DFT results

r2SCAN+rVV10 run on Rb3Sc3HfSe8 in #166 finished: mean on site force constant (Rb) = 36 N/m, mean on site force constant (Sc) = 116 N/m, mean on site force constant (Hf) = 145 N/m, mean on site force constant (Se) = 102 N/m